HSE06 hybrid DFT gives Va(Zn)^0 in Sr2ZnGeN [P-1, #2] (30-atom cell) a N(E) within ~0.4 eV of E_F of 0.104 states/eV per atom.
r2SCAN meta-GGA predicts that Cd3Y3PtCu2 [P-62m] has a N(E) within ~0.4 eV of E_F of 0.756 states/eV per atom.
HSE06 hybrid DFT gives Ti(Ta) (10-fold site) in Ta2Si (ditantalum silicide) [Pnma, #62] (1 in 16) a N(E) within ~0.4 eV of E_F of 0.268 states/eV per atom.
r2SCAN meta-GGA predicts that a neutral Nb vacancy in TiNbGa6 [P4/mmm] (32-atom cell) has a N(E) within ~0.4 eV of E_F of 0.277 states/eV per atom.
HSE06 hybrid DFT predicts that Va(Ti)^0 (site 3 of 3) in Ti4Ni2P3 [Amm2, #38] (36-atom cell) has a N(E) within ~0.4 eV of E_F of 0.407 states/eV per atom.
rVV10 predicts that Ge substituting for Sn (site 1 of 2) in MoReSn2S8 [P1] (1 in 6) has a N(E) within ~0.4 eV of E_F of 0.370 states/eV per atom.
r²SCAN+rVV10 gives MgSnIn4S8 [R3m, #160] a N(E) within ~0.4 eV of E_F of 0.161 states/eV per atom.
r2SCAN meta-GGA gives Ru(Al)^0 (next to 6 Al, 4 Cu and 4 Ru) in Ru2Co2CuAl5 [P4/mmm, #123] (40-atom cell) a N(E) within ~0.4 eV of E_F of 0.459 states/eV per atom.
N12 gives Au(Pd) in BaPd2P [I4_1/amd, #141] (1 in 16) a N(E) within ~0.4 eV of E_F of 0.337 states/eV per atom.
HSE06 hybrid DFT predicts that V4CrRh [P2/m, #10] has a N(E) within ~0.4 eV of E_F of 0.448 states/eV per atom.
vdW-DF-cx gives Sr2NiCuP2 [P-6m2, #187] a N(E) within ~0.4 eV of E_F of 0.442 states/eV per atom.
mBEEF predicts that Va(Ta)^0 (17-fold site) in Ta3GeN [Cmcm, #63] (30-atom cell) has a N(E) within ~0.4 eV of E_F of 0.453 states/eV per atom.
DFT-LDA predicts that Pb(Al) (next to 2 Al and 6 Au) in La2Au7Al3 [P2/m, #10] (1 in 6) has a N(E) within ~0.4 eV of E_F of 0.444 states/eV per atom.
rMS-RPBEl predicts that Va(Nb)^0 (14-fold site) in Ta2Nb2W7Mo [P3m1, #156] (36-atom cell) has a N(E) within ~0.4 eV of E_F of 0.558 states/eV per atom.
r2SCAN meta-GGA gives Va(Pd)^0 in Ti2Pt2Pd [P4/mbm, #127] (30-atom cell) a N(E) within ~0.4 eV of E_F of 0.671 states/eV per atom.
vdW-DF3-opt2 gives Sc3S2 [R-3m, #166] a N(E) within ~0.4 eV of E_F of 0.823 states/eV per atom.
DFT (PBEsol) predicts that Tl substituting for Al in SrRhAl4Si2 [P4/mmm] (1 in 16) has a N(E) within ~0.4 eV of E_F of 0.253 states/eV per atom.
DFT (PBEsol) predicts that PuGe3 [Pm-3m, #221] (remark: not the ground state) has a N(E) within ~0.4 eV of E_F of 1.473 states/eV per atom, a spin polarization near the Fermi level of 59.88 % and a largest atomic spin magnetic moment of 4.562 μ_B.
DFT-LDA gives Cu2C3S3 [P-1] a N(E) within ~0.4 eV of E_F of 0.237 states/eV per atom.
DFT (PBEsol) gives Al(B) (site 3 of 4) in FeCo2NiB4 [Pm, #6] (1 in 16) a N(E) within ~0.4 eV of E_F of 0.374 states/eV per atom.
r²SCAN-L gives Hf2ZnC [R-3m, #166] a N(E) within ~0.4 eV of E_F of 0.410 states/eV per atom.
r2SCAN meta-GGA predicts that SrAu6Ga2 [C2/m, #12] has a N(E) within ~0.4 eV of E_F of 0.327 states/eV per atom.
rSCAN predicts that CsCl-type AgCd has a N(E) within ~0.4 eV of E_F of 0.248 states/eV per atom.
r²SCAN+SOC predicts that anticotunnite dimagnesium silicide has a N(E) within ~0.4 eV of E_F of 0.169 states/eV per atom.